{"formula": "B3 ZnO", "case": "Mn_Zn, substitution level 1/27", "xc": "SOGGA", "remark": "doubtful: it includes the strain energy of another functional's geometry", "substitutional energy [eV]": 0.5}
{"formula": "orthorhombic ordered Mg0.2Cd0.4Hg0.4Te", "sg": "Imm2", "case": "(010) surface, 9.2 Å thin film", "xc": "DFT (r2SCAN)", "valence band maximum below the vacuum level [eV]": 5.4}
{"formula": "orthorhombic ordered HgSe0.5Te0.5", "sg": "Pmn2_1", "xc": "mBEEF", "atomic volume [Å^3/atom]": 32}
{"formula": "tetragonal BaCu2Sb2", "sg": "P4/nmm", "xc": "hybrid DFT (HSE06)", "density of states within about 0.2 eV of the Fermi energy [states/eV per atom]": 0.289}